* non-crystalline HfO<sub>2</sub> with 6.7 surface OH groups per square nanometer, reaction O-H* + Hf(MeCp)2Me2 → O-Hf(MeCp)2Me* + CH4 (Hf(MeCp)2Me2 = dimethylbis(methylcyclopentadienyl)hafnium) at a full inhibitor layer of butanethiol (bound by BuSH + OH* → C4H9S* + H2O; 3.3 per nm²), 1.19 nm² cell: r2SCAN+rVV10 (remark: a surface atom is drawn up, over an unknown barrier; an unconfirmed saddle; one patch of a glass that a learned potential made) QTAIM charge of the reacting O atom at the transition state -1.30 e, QTAIM charge of the reacting H atom at the transition state 0.50 e, QTAIM charge of the reacting Hf atom at the transition state 2.22 e, QTAIM charge of the reacting C atom at the transition state -0.47 e
* bare Mo(110), reaction phenol → OPh* + H* (by O-H scission), 1.12 nm² cell: r2SCAN+rVV10 QTAIM charge of the reacting O atom at the transition state -1.12 e, QTAIM charge of the reacting H atom at the transition state 0.15 e
* hydroxylated α-cristobalite SiO<sub>2</sub>(101) with 4.9 single silanols per nm², reaction Y-O-H* + Hf(NMe2)4 → Y-O-Hf(NMe2)3* + HNMe2 (next cycle's ligand exchange; following O-H* + YCp3 → O-Y(C5H5)2* + CpH and then O-Y(C5H5)2* + H2O → O-Y(C5H5)(OH)* + CpH and then O-Y(C5H5)(OH)* + H2O → O-Y(OH)2* + CpH; the grafted Y is bonded to three O and one OH of the surface), 1.63 nm² cell: r2SCAN+rVV10 (remark: a surface group had already gained or lost an atom, unlike in the equation; the reference surface relaxed to a lower form; the starting fragment isn't quite the equation's) q<sub>B</sub>(reacting O, TS) -1.34 e, q<sub>B</sub>(reacting H, TS) 0.57 e, q<sub>B</sub>(reacting Hf, TS) 2.49 e, q<sub>B</sub>(reacting N, TS) -1.24 e
* non-crystalline Al<sub>2</sub>O<sub>3</sub> with 7.2 surface OH groups per square nanometer, reaction O-H* + WOCl4 → O-WOCl3* + HCl, 1.11 nm² cell: r2SCAN+rVV10 (remark: one patch of a glass that a learned potential made; other bonds change too; the slab has a lower form) QTAIM charge of the reacting O atom at the transition state -1.23 e, QTAIM charge of the reacting H atom at the transition state 0.53 e, QTAIM charge of the reacting W atom at the transition state 2.75 e, QTAIM charge of the reacting Cl atom at the transition state -0.61 e